First-principles data

According to HSE06-D3//r2SCAN+rVV10, HfCp(NMe2)3 adsorbed on Si(100)-(2×1), with one OH and one H on each dimer, and every OH on the same side of the row (coverage 0.85 per nm², intact) (remark: not checked against measurements) has a ΔE_ads (negative means binding) of -1.04 eV.
According to RPBE-D3//r2SCAN+rVV10, HexSH adsorbed on β-Si3N4(0001) with 6.0 F and 6.0 NH per nm² (0.67 intact molecules per nm²) (remark: not checked against measurements) has a ΔE_ads (negative means binding) of -0.61 eV.
According to HSE06-D3//r2SCAN+rVV10, PH3 on amorphous HfO2 with fluorine at 6.7 per nm² (0.84 intact molecules per nm²) (remark: not checked against measurements; one small patch, and a learned potential made the glass; the surface is metastable, as it has a lower form; a bond of the surface opens) has a ΔE_ads (negative means binding) of -0.94 eV.
At the RPBE-D3//r2SCAN+rVV10 level, Hf(OMe)4 adsorbed on bare monoclinic WO3(001) (0.92 intact molecules per nm²) (remark: not checked against measurements; partly dissociated, with a bond stretched by over 18%; counts from the monomer, though the vapour can be largely dimers) shows a ΔE_ads (negative means binding) of -0.89 eV.
At the rev-vdW-DF2//r2SCAN+rVV10 level, trimethylsiloxy-functionalized α-cristobalite SiO2(101) (2.4 OSiMe3 and 2.4 OH per nm²) with adsorbed CH3F (0.61 intact molecules per nm²) (remark: not checked against measurements; one of several forms of this termination) shows a ΔE_ads (negative means binding) of -0.37 eV.
At the RPBE-D3//r2SCAN+rVV10 level, adsorbed HfCl4 on a bare α-Al2O3 (0001) surface (0.73 intact molecules per nm²) (remark: not checked against measurements; at best metastable, as a reacted form is lower in r2SCAN+rVV10) shows a ΔE_ads (negative means binding) of -3.69 eV.
According to optB88-vdW//rev-vdW-DF2, atomic Cl adsorbed on Si-terminated C54-TiSi2(111) precovered with 4.4 CH3CH(CH3)O per nm² (surface cell area 1.36 nm²) (remark: the same calculation in rev-vdW-DF2 missed its lab check on clean surfaces; the surface itself rearranges; the layer has a lower arrangement that the search missed; the search may have missed a lower arrangement of the layer) has a binding energy to the surface (negative if bound) of -3.27 eV and an E_ads − E_ads(clean surface), positive if weaker of -0.02 eV.
According to RPBE//rev-vdW-DF2, Ir(CH2CHCH2)(CO)3 adsorbed on Ir(211) precovered with 5.5 H per nm² (1.82 nm² cell) (remark: the same calculation in rev-vdW-DF2 missed its lab check on clean surfaces; an adsorbed state may be short-lived; only a state on top of the layer, and a chemisorbed one may have been missed; it may split as it lands) has a binding energy to the surface (negative if bound) of 0.31 eV.
According to r2SCAN+rVV10, phenol adsorbed on bare Cu(111) (1.14 intact molecules per nm²) (remark: this method missed its lab check) has a ΔE_ads (negative means binding) of -0.96 eV.
At the RPBE//rev-vdW-DF2 level, MoF6 adsorbed on the Mo(110) surface (remark: the same calculation in rev-vdW-DF2 missed its lab check; an adsorbed state has a lower form, perhaps behind a barrier) shows a binding energy to the surface (negative if bound) of -1.46 eV and a ΔE_f (vs. Mo(s), HF(g), H2(g)) of -2.60 eV.
According to RPA@PBEsol//r2SCAN+rVV10, AlCl3 on 4H-SiC(0001) terminated by one H atom per surface Si atom (1.02 intact molecules per nm²) (remark: not checked against measurements; counts from the monomer, though the vapour can be largely dimers) has a ΔE_ads (negative means binding) of -0.29 eV.
At the RPBE//rev-vdW-DF2 level, Ni(C5H7O2)2 adsorbed on the (111) facet of Ni (acac: acetylacetonate) (remark: the same calculation in rev-vdW-DF2 missed its lab check) shows a binding energy to the surface (negative if bound) of 1.53 eV and a ΔE_form (ref. Ni(s), CH4(g), H2O(g), H2(g)) of 14.39 eV.
At the r2SCAN+rVV10 level, HfCl4 on a GaN(0001) slab with 75% as many F as top Ga atoms (0.95 intact molecules per nm²) (remark: not checked against measurements; the slab has an unscreened polarization field; a bond of the surface opens) shows a ΔE_ads (negative means binding) of -3.06 eV.
At the r2SCAN+rVV10 level, atomic O on the hydroxylated monoclinic ZrO2(001) surface carrying 7.5 bridging OH groups per nm² (adsorbate density 0.93 nm^-2) (remark: not checked against measurements; a bond of the surface opens) shows a ΔE_ads (negative means binding) of -2.31 eV and an adsorption energy E_ads, with ½ E(O2) as the adsorbate reference of 0.52 eV.
According to HSE06-D3//r2SCAN+rVV10, HfI4 adsorbed on bare α-MoO3(010) (coverage 0.77 per nm², intact) (remark: not checked against measurements; the gap nearly closes, so it's sensitive to the cell and method; at best metastable, as a reacted form is lower in r2SCAN+rVV10) has a ΔE_ads (negative means binding) of -0.79 eV.
At the optB88-vdW//rev-vdW-DF2 level, Al(CH3CH(CH2)CH3)F2 fragment on the aluminum-terminated RuAl(100) surface (remark: the same calculation in rev-vdW-DF2 missed its lab check) shows a binding energy to the surface (negative if bound) of -2.69 eV and a ΔE_form (ref. Al(s), CH4(g), HF(g), H2(g)) of -3.11 eV.
According to ωB97M-V//r2SCAN+rVV10, B2H6 adsorbed on Ge(100)-(2×1), with one H on each dimer atom (coverage 0.78 per nm², intact) (remark: not checked against measurements) has a ΔE_ads (negative means binding) of -0.27 eV.
At the RPBE//rev-vdW-DF2 level, AlHCl2* on Al-terminated θ-CuAl2(001) (remark: the same calculation in rev-vdW-DF2 missed its lab check) shows a binding energy to the surface (negative if bound) of -1.17 eV and a ΔE_f (vs. Al(s), HCl(g), H2(g)) of -2.79 eV.
According to optB88-vdW//rev-vdW-DF2, Rh(CH2CHCH2)3 adsorbed on Rh(111) (remark: the same calculation in rev-vdW-DF2 missed its lab check) has a binding energy to the surface (negative if bound) of -1.33 eV and a ΔE_f (vs. Rh(s), CH4(g), H2(g)) of 9.03 eV.
According to r2SCAN+rVV10//rev-vdW-DF2, CH3C(CH2)NCCH2 on Si-terminated NiSi2(111) (remark: the same calculation in rev-vdW-DF2 missed its lab check) has a binding energy to the surface (negative if bound) of -2.76 eV and an energy of formation from CH4(g), NH3(g) and H2(g) of 5.61 eV.
At the RPBE//rev-vdW-DF2 level, Co(acac)2 adsorbed on Si-terminated CoSi2(111) precovered with 16.1 Si per nm² (1.49 nm² cell, acac: acetylacetonate) (remark: the same calculation in rev-vdW-DF2 missed its lab check on clean surfaces) shows a binding energy to the surface (negative if bound) of 0.30 eV and an E_ads − E_ads(clean surface), positive if weaker of -0.38 eV.
According to r2SCAN+rVV10, AlCl3 adsorbed on fluorinated anatase TiO2(001), with 4.7 terminal F per nm² (0.78 intact molecules per nm²) (remark: not checked against measurements; the real surface's reconstruction is left out; counts from the monomer, though the vapour can be largely dimers) has a ΔE_ads (negative means binding) of -1.97 eV.
At the RPBE//rev-vdW-DF2 level, CH3NC(CH3)NCH2/ScSi(010) (Sc/Si-terminated, axis convention c < a < b) (remark: the same calculation in rev-vdW-DF2 missed its lab check; the program warned about an electronic state) shows a binding energy to the surface (negative if bound) of -2.19 eV and an energy of formation from CH4(g), NH3(g) and H2(g) of 4.60 eV.
According to rev-vdW-DF2//r2SCAN+rVV10, GaMe3 adsorbed on bare bixbyite In2O3(111) (coverage 0.56 per nm², intact) (remark: not checked against measurements; at best metastable, as a reacted form is lower in r2SCAN+rVV10) has a ΔE_ads (negative means binding) of -1.19 eV.